First-principles data

NbSb2 (C2/m)
functional: r2SCAN + SOC
remark: The undoped crystal's own electrons and holes change the coefficient by 10 μV/K or more up to 10²⁰ per cm³ at 300 K, up to 10²¹ at 600 K and up to 10²¹ at 900 K, and the second set's often at heavier doping and lower temperature too. Those values, of which some even have their sign reversed, hang on the overlap, and on giving electrons and holes the same relaxation time. HSE06 gives these bands no gap
undoped carriers of each sign (300 K): 1.9e+20 per cm³
undoped carriers of each sign (600 K): 2.5e+20 per cm³
undoped carriers of each sign (900 K): 3.6e+20 per cm³